compound	symmetry	theory	result
SrOsFeS₆ (strontium osmium iron sulfide)	No. 162	mBEEF	density of states N(E) averaged over approximately E_F ± 0.4 eV 0.567 states/eV per atom
NaBaCdSb (sodium barium cadmium antimonide)	No. 129	PBEsol	density of states N(E) averaged over approximately E_F ± 0.4 eV 0.438 states/eV per atom; relative energy vs. F4̄3m ordering 116.3 meV per atom